Calculated properties

Within B2GP-PLYP-D3(BJ)//ωB97X-D3(BJ), the gas-phase dissociative ionization e⁻ + NbF5(NHMe2) → NbF5 + HNMe2⁺ + 2 e⁻ (remark: not checked against measurements) is found to have a 0 K thermochemical threshold energy of 9.62 eV.
the gas-phase dissociative electron attachment e⁻ + YEt2(OH) → YEt2⁻ (rearranged) + OH was studied in CCSD(T)//ωB97X-D3(BJ) (remark: not checked against measurements), where its 0 K thermochemical threshold energy equals 4.59 eV.
Within CCSD(T)//ωB97X-D3(BJ), the gas-phase dissociative ionization e⁻ + SiEt(NMe2)2 → Si(NMe2)2 + C2H5⁺ + 2 e⁻ (remark: not checked against measurements) is found to have a 0 K thermochemical threshold energy of 9.65 eV.
the gas-phase dissociative ionization e⁻ + WCl4(OiPr)2 → WCl3(OiPr)2⁺ + Cl + 2 e⁻ was studied in PBE0-D3(BJ)//ωB97X-D3(BJ) (remark: not checked against measurements), where its 0 K thermochemical threshold energy equals 9.71 eV.